[DD-r2SCANH] Be₉Si₃N₁₀ [No. 6]: DD-r²SCANH direct–fundamental gap difference E_g,dir − E_g = 0.10 eV
[DD-r2SCANH with spin-orbit coupling] NiSiSe [No. 29]: DD-r²SCANH direct–fundamental gap difference E_g,dir − E_g = 0.39 eV